SnPbTe2 in P4/mmm was studied in optB88-vdW, where its energy of mixing from PbTe and SnTe in the Fm-3m structure equals 2.973 meV/atom.

Within r2SCAN, Sn3PbTe4 in Pm-3m is found to have an energy of mixing from PbTe and SnTe in the Fm-3m structure of 5.632 meV/atom.

SnPb3Te4 in Pm-3m was studied in HSE06, where its energy of mixing from PbTe and SnTe in the Fm-3m structure equals 4.901 meV/atom.